Computed values

Task: estimate the r2SCAN result for the (101̄0) facet of hexagonal hafnium gallium phosphide (Hf₆GaP₂) in #189 (6.2 Å thick layer).
Answer: average DOS within approximately ±0.2 eV of the Fermi level 1.235 states/eV per atom

Task: estimate the WC result for tetragonal Au₄Ag₅ intermetallic in #139.
Answer: average DOS within approximately ±0.2 eV of the Fermi level 0.268 states/eV per atom

Q: What does vdW-DF give for LaAuAs in P63/mmc?
A: The average DOS within approximately ±0.2 eV of the Fermi level is 0.869 states/eV per atom.

Task: estimate the optPBE-vdW result for the (001) facet of triclinic CrAu₈Ag₂ intermetallic in #2 (22.7 Å thick layer) (remark: not the ground state).
Answer: average DOS within approximately ±0.2 eV of the Fermi level 0.344 states/eV per atom, spin polarisation of the electronic states near the Fermi level 15.23 % and maximum site-projected spin moment 3.591 Bohr magnetons

Task: estimate the HSE06 result for the (001) facet of orthorhombic Y₆CoCu₅ intermetallic in #71 (7.2 Å thick layer) (remark: doubtful).
Answer: average DOS within approximately ±0.2 eV of the Fermi level 0.680 states/eV per atom

Q: What does r2SCAN give for Pd2AgSn4 in R-3m (remark: doubtful)?
A: The average DOS within approximately ±0.2 eV of the Fermi level is 0.358 states/eV per atom.

Q: What does vdW-DF-cx give for the (101̄0) facet of hexagonal Mg₃La₃Ir₂Au intermetallic in #189 (13.1 Å thick layer)?
A: The average DOS within approximately ±0.2 eV of the Fermi level is 0.611 states/eV per atom.

Q: What does MVS give for the (110) facet of cubic VWCr₂ intermetallic in #225 (8.3 Å thick layer)?
A: The average DOS within approximately ±0.2 eV of the Fermi level is 0.852 states/eV per atom.

Task: estimate the r2SCAN result for the (101̄0) facet of hexagonal Mg₂IrAl₃ intermetallic in #194 (9.1 Å thick layer).
Answer: average DOS within approximately ±0.2 eV of the Fermi level 0.396 states/eV per atom

Q: What does PBEsol give for the (001) facet of tetragonal CoPt intermetallic in #129 (7.2 Å thick layer)?
A: The average DOS within approximately ±0.2 eV of the Fermi level is 1.187 states/eV per atom, the spin polarisation of the electronic states near the Fermi level is -52.63 % and the maximum site-projected spin moment is 1.868 Bohr magnetons.

Q: What does r2SCAN give for a slab cut parallel to the (110) plane of GdCu₂In intermetallic (t ≈ 9 Å, outermost Gd atoms replaced with Lu) (remark: doubtful: this method may have relaxed the cell to another structure than the given one)?
A: The average DOS within approximately ±0.2 eV of the Fermi level is 0.472 states/eV per atom and the spin polarisation of the electronic states near the Fermi level is -15.05 %.

Q: What does PBEsol give for the (110) surface of Sc2FePt in P4/mmm (9.0 Å film)?
A: The average DOS within approximately ±0.2 eV of the Fermi level is 0.973 states/eV per atom, the spin polarisation of the electronic states near the Fermi level is -38.80 % and the maximum site-projected spin moment is 2.036 Bohr magnetons.